First-principles data

transition-state theory on rev-vdW-DF2//r2SCAN+rVV10 predicts that the reaction C3H9Si* → CH3* + C2H6Si* at a full inhibitor layer of (diethylamino)trimethylsilane (bound by SiMe3(NEt2) → C4H10N* + SiC3H9*; 1.3 per nm²) on bare Mo(110) slab (A = 1.54 nm² per cell) (remark: r2SCAN+rVV10 missed its lab check on layers' densities and losses; the products may lie far above their lowest places; with estimated vibrations) has a log10 of the backward rate constant (s⁻¹) at 250 °C of 9.1.
ωB97M-V//r2SCAN+rVV10 gives the reaction O-H* + SiMe2(nOct)(NMe2) → O-SiMe2(nOct)* + HNMe2 (SiMe2(nOct)(NMe2) = (dimethylamino)dimethyl(octyl)silane) on amorphous HfO2 with 6.7 OH/nm² (A = 2.39 nm² per cell) (remark: r2SCAN+rVV10 missed its lab check on barriers; a lower path may exist; one patch of a glass that a learned potential made) an ETS − E(separated reactants) of -0.36 eV.